DFT results

tetragonal KIn4P4F24I (I4) | r2SCAN+rVV10 | atomic volume: 15.9 Å³ per atom
orthorhombic Nb4TiN14 (Cmmm) | r²SCAN | formation energy per atom: -0.68 eV atom⁻¹
orthorhombic Gd2AsO2 (Cmce) | r²SCAN | net spin moment: 0.00 μ_B/atom
tetragonal bismuth copper oxyselenide (P4/nmm) | AMSET without the carriers' screening of phonons (r2SCAN's bands fitted to HSE06's, with spin-orbit coupling) | fraction of hole scattering due to polar phonons in the pure crystal at 300 K: 98 % | ratio of the maximum p-type power factor along the best axis to the worst-axis power factor at the same carrier concentration (AMSET, 300 K): 3.0 | peak thermoelectric power factor (PF) for holes along the most favorable axis calculated with AMSET at 300 K: 17.7 μW/(cm K²) | σ (p = 10¹⁹ cm⁻³, 300 K, AMSET): 29 S/cm | AMSET carrier mobility at a p-type doping level of 10¹⁹ cm⁻³ and T = 300 K: 18 cm²/(V s)
AgCuHgZnBr6 (C2) | r2SCAN+rVV10 | K0: 22 GPa
monoclinic gadolinium borate (C2/c) | r²SCAN | elastic shear modulus: 95 GPa | E: 241 GPa
Cu5ZnPt2O8 (Cmmm) | r2SCAN+U | atomic volume: 11.5 Å³ per atom
monoclinic BAsO3 (Cc) | r²SCAN | atomic volume: 13.9 Å³ per atom
orthorhombic AlAuPr (Pnma) | phonons alone in r2SCAN, at 300 K | r2SCAN electron mean free path at 300 K: 2.6 nm
In4GaN5 (P21), (101) surface | r2SCAN+rVV10 | surface energy γ: 1.78 J m⁻²
monoclinic GeSiH3 (C2/m) | HSE06 | computed Eg (direct): 3.27 eV
rhombohedral PoS2 (R-3m) | HSE06, on the structure from r2SCAN+D4, of the electrons alone, at long wavelengths | Δn (HSE06): 1.368 | HSE06 refractive index: 3.353